gaseous Ir(allyl)(CO)3⁻, doublet, rearranged, anion of: (allyl)tricarbonyliridium / ωB97X-D3(BJ) / zero-point energy EZP: 2.565 eV
zirconium dioxide (ZrO2) in Pca2_1, Ti interstitial / DD-RSH-CAM (remark: a lower state may be missing; this method missed its lab check on levels) / zero-phonon line energy E_ZPL for capture of a hole by the defect with charge +3: 3.36 eV / lattice reorganization energy λ (h⁺ capture, initial q = +3): 1.39 eV / average phonon energy for hole capture in charge state +3: 69 meV / lower bound to the Huang-Rhys S factor for hole capture at a centre in charge state +3: 20.1 / classical barrier for nonradiative hole capture in charge state +3: 0.70 eV / peak emission energy Eem for hole capture at charge +3 (if radiative): 1.97 eV
TiCl4 on fluorinated bixbyite Y2O3(111) (3.1 bridging F/nm²), coverage 0.52 × 10¹⁴ cm⁻², molecular state / rev-vdW-DF2//r2SCAN+rVV10 (remark: not checked against measurements; partly dissociated, with a bond stretched by over 18%; a bond of the surface opens) / binding energy to the surface (negative if bound): -2.26 eV
aqueous Ge–H oxidation of germanium, modeled as a GeH(GeH3)2-H cluster, with Br2 as the oxidant, 3 further explicit waters, etchant at 1 mol/L / ωB97M-V/C-PCM//B3LYP-D4 (remark: this method missed its lab check) / free energy of the pre-reaction complex with respect to the isolated reactants at 25 °C: 80.5 kJ mol⁻¹ / ΔG of the product complex vs. separated reactants (25 °C): -175.8 kJ mol⁻¹